First-principles data

Calculations on an isolated Ti adatom on Cu(111) with GGA-PBEsol (remark: the same calculation in r2SCAN+rVV10 missed its lab check on metal adatoms) yield an energy change on adsorbing an isolated atom on the surface (negative if bound) of -3.847 eV.